NiPtZn2 (Fm-3m)
functional: r2SCAN meta-GGA
number of electrons in occupied 3d states per Ni atom: 9.1
mean energy of the filled nickel 3d states measured from the Fermi level: -1.74 eV
number of electrons in occupied 5d states per Pt atom: 9.4
mean energy of the filled platinum 5d states measured from the Fermi level: -3.86 eV
number of electrons in occupied 3d states per Zn atom: 10
mean energy of the filled zinc 3d states measured from the Fermi level: -7.55 eV